r2SCAN+rVV10 predicts that monoclinic C15H10MnO7 (#15) has a m_h* (5° from a) of 14 m0, a hole eff. mass (b direction) of 35 m0 and a hole effective mass at 5° from the normal to the ab plane of 41 m0.
r2SCAN+rVV10 predicts that tetragonal PF5 (#87) has a C16 of 0.0 GPa.
r2SCAN gives monoclinic La3Zn2Ge4 (lanthanum zinc germanide) (#12) a mean Bader atomic volume of lanthanum of 23.7 Å³, a mean Bader atomic volume of zinc of 18.6 Å³ and a mean Bader atomic volume of germanium of 24.7 Å³.
r2SCAN+rVV10 predicts that triclinic K2GeSe3 (#2) has a C11 of 37.4 GPa, a C12 of 7.7 GPa, a C13 of 8.4 GPa, a C22 of 35.1 GPa, a C23 of 14.9 GPa and a C33 of 31.2 GPa.
r2SCAN+U gives trigonal MnPtGeO6 (#163) a magnetization M of 0.33 μB/atom.
r2SCAN+U predicts that Na3Y2MnO6 (C2/m) has a J_s of 0.31 T.
r2SCAN predicts that monoclinic Sr2GdRuO6 (strontium gadolinium ruthenium oxide) (#14) has a dE_g/dP of -6.7 meV/GPa, a calculated volume deformation potential of the band gap a_V of 0.98 eV, a calculated change in the smallest direct energy gap per unit volumetric strain of 0.98 eV, a fractional change in magnetic moment per fractional change in volume of 0.07 and a hydrostatic bulk modulus of 146 GPa.
r2SCAN predicts that orthorhombic intermetallic TaRu2 (#62) has an atomic volume of 15.0 Å³ per atom.